With anisotropic Eliashberg theory in r²SCAN, we obtain for Mg₂Ga₅ (I4/mmm, No. 139) a superconducting temperature by anisotropic Eliashberg theory in r2SCAN of 0.1 K. Calculations on ordered Mg₀.₅Zn₀.₅S (P-4m2, No. 115) with derived from AMSET without the carriers' screening of phonons (r²SCAN's bands fitted to HSE06's, with spin-orbit coupling), and from the phonons' Boltzmann equation (r²SCAN) yield a peak figure of merit with electrons at 600 K for the lattice scaled from 300 K of 0.0221. Calculations on fergusonite LuNbO₄ with HSE06 (remark: without LO-TO splitting) yield a highest zone-center phonon of 832 cm⁻¹. With HSE06, on the structure from r²SCAN0, we obtain for Sc₃AlO₆ (R-3, No. 148) an electronic permittivity in HSE06 of 3.75. Calculations on SrAs2S4 (P1) with HSE06 yield a complexity factor of the holes in HSE06 of 1.8, a hole mass in HSE06, in the lightest direction of 0.86 mₑ, a hole mass in HSE06, in the heaviest direction of 3.83 mₑ, a least vertical distance from the holes' band to the next, near its edge, in HSE06 of 0.48 eV, an assured complexity factor of the holes in HSE06 of 1.6 and an assured density-of-states mass of the holes in HSE06 of 1.94 mₑ. With r2SCAN, we obtain for ordered Ta₀.₂₅Nb₀.₇₅ (Fm-3m, No. 225) a shear modulus of 37 GPa and a Young's modulus of 105 GPa. With r2SCAN, we obtain for a (110)-oriented TiTa₂Mo surface (F-43m, No. 216) a work function of 4.62 eV. Calculations on Hf₄C₃O (Cmmm, No. 65) with r2SCAN yield a bulk modulus of 242 GPa.